DFT results

With DD-PBE0 on HSE06 geometries, we obtain for the Os_Si defect in α-quartz SiO2 (charge -1, spin 3/2, about C2 symmetry, nucleus: O with 1 Si at 1.60 Å and 1 Os at 1.93 Å, 1.93 Å from the atom with the most spin, mean of 2 alike) an isotropic ¹⁷O hyperfine coupling a of -2.46 MHz, an axial ¹⁷O hyperfine coupling b (A∥ = a + 2b) of 4.48 MHz, a quadrupole coupling eQVzz/h of ¹⁷O of -4.00 MHz and a net spin on the atom (in its Voronoi cell) of 0.162 electrons.

With DD-RSH-CAM, we obtain for interstitial W in zinc-blende BP (space group F-43m) (remark: a lower state may be missing; unreliable, as a larger cell changes the relaxation energy greatly; this method missed its lab check on levels) a relaxation energy (electron capture at charge +1) of 0.27 eV.

With r²SCAN on r²SCAN+rVV10 geometries, we obtain for a surface Si atom (bonded to H and 3 Si; 1.5 Å below the adsorbate-free surface's top heavy atom) beside reacted SiH3(NiPr2) (split into C6H16FNSi (with F from the slab, with no bond to the surface) and H (on Si)) on (2×1)-reconstructed Si(100) surface with each dimer atom capped by one F (adsorbed at an areal density of 0.85/nm²) (remark: other products may be lower) a Bader charge of Si (ground state) of 0.81 e.

Calculations on H diffusion along the coincidence interface of Ru(0001) with bcc Ta(110) (matched at 6:5 surface cells, rotated by 19.5°, Ta strained by 0.2% and -1.8%) with PBEsol (remark: the same calculation in r2SCAN missed its lab check; an idealized interface; the defect probably lies lower away from the interface; a lower state lies just beyond the searched zone) yield an energy of the interstitial H above the most stable state of H there of 0.00 eV.

Calculations on the aqueous oxidation of the Si-Ge bond of SiH2(OH)-GeH3 (a cluster model of SiGe) by H2O2 with F⁻ (3 further explicit waters, etchant at 1 mol/L, its parts already together, multistep oxidation) with r²SCAN-D4/SMD//B3LYP-D4 (remark: this method missed its lab check; the change with temperature is unreliable; ωB97M-V's barriers for Ge and SiGe are far above those from measured etch rates) yield a log10 of the Eyring rate per bond in s⁻¹ (80 °C, 1 mol/L of preassociated etchant) of 5.3.

With PBE0-D3(BJ)//ωB97X-D3(BJ), we obtain for the gas-phase dissociative ionization e⁻ + Sc(NEtMe)2(OH) → Sc(NEtMe)(OH)⁺ + NEtMe + 2 e⁻ (remark: not checked against measurements) a thermochemical threshold energy at 0 K of 8.81 eV.

With PBEsol on r²SCAN geometries, we obtain for the Y_Mo defect in MoN (space group Pnma, orthorhombic) (Δμi ≤ 0 and vacancy E_f ≥ 0 as the only bounds on the rich limits, no limits from other compounds) (remark: not checked against measurements; the perfect host can distort, which makes this less sure) a solution energy (Mo-rich, Y from bulk Y) of -0.86 eV and a solution energy (N-rich, Y from bulk Y) of -1.93 eV.

With r²SCAN+rVV10 on rev-vdW-DF2 geometries, we obtain for an ordered monolayer of the carboxylic acid C12H22O2 (R-COOH → RCOO* + H*, R = undec-10-enyl, H* on a surface anion) on bare wurtzite ZnO(10-10) (2.98 molecules per nm², 1 per cell) (remark: this kind of calculation missed its lab check; such changes were mostly too negative) a change in work function on coating (the step in the vacuum level, with no band bending) of -0.49 eV.

Calculations on the gas-phase oxidative addition Ru(dmbd)(CO)2 + SiH2Cl2 → Ru(SiH2Cl)(dmbd)Cl(CO)2 (dmbd: 2,3-dimethylbutadiene) with PW6B95-D3(BJ)//ωB97X-D3(BJ) (remark: the same calculation in ωB97M-V missed its lab check on transition metals' reaction enthalpies) yield a reaction enthalpy at 298 K of -67.7 kJ/mol.

Calculations on the binding of NO3⁻ to [Pd(NO3)(H2O)3]⁺ in water to form [Pd(NO3)2(H2O)2] and H2O (ligand, in any protonation state: nitrate) with ωB97M-V/C-PCM//B3LYP-D4 with no outer waters (remark: the same calculation in ωB97M-V/SMD missed its lab check) yield a log10 of the binding constant at 25 °C of 5.8.

Calculations on an N atom (bonded to 2 C and Hf, and to Hf of the surface; one of 2 alike) of intact adsorbed Hf(NMe2)4 on HfO2(001) (monoclinic, fluorinated, bridging F: 7.6 nm⁻²) (adsorbed at an areal density of 0.95/nm²) with r²SCAN on r²SCAN+rVV10 geometries (remark: one of several forms of this termination; the surface is metastable, as it has a lower form) yield a Bader charge of N (ground state) of -1.29 e, a Bader charge of N (with the core hole, counting its charge) of -1.21 e and an adsorbate's gain of Bader electrons with the core hole (which overstates the charge transfer) of 0.21.

Calculations on a Ga atom (bonded to 4 O; 2.97 Å from the defect) at interstitial H (charge -1; as a hydroxyl; nearest metals Zn at 2.3 Å, Zn at 2.4 Å, In at 3.0 Å, Ga at 3.0 Å and In at 3.0 Å) in a-InGaZnO4 (cooling rate 270 K/ps) with r2SCAN (remark: such values missed their lab check; a learned potential made the glass; metals trap two of the electrons, and in HSE06 such forms are almost never as stable as charge +1) yield a quadrupole coupling C_Q of ⁷¹Ga of 15.6 MHz and a field-gradient asymmetry η of 0.69.